First-principles data

formula, symmetry, system, functional, principal ¹³C hyperfine value (smallest in size) [MHz], principal ¹³C hyperfine value (middle in size) [MHz], principal ¹³C hyperfine value (largest in size) [MHz], core-polarization part of the isotropic ¹³C hyperfine coupling [MHz]
4H-SiC, -, "scandium substituting for silicon adjacent to a missing carbon atom (Sc_Si–v_C), 4H polytype, charge 0, spin 1/2, on the hexagonal site of C and the quasi-cubic site of Si, about Cs symmetry, nucleus: C with 4 Si at 1.88 to 1.92 Å and 1 Sc at 2.91 Å, 1.88 Å from the atom with the most spin", HSE06, 30.5, 31.1, 50.4, -6.11
C, Fd-3m, "Zn on C's site, charge -1, spin 1/2, about C3v symmetry, nucleus: C with 3 C at 1.49 Å and 1 Zn at 1.85 Å, with the most spin", HSE06, 36.6, 36.6, 196, -62.8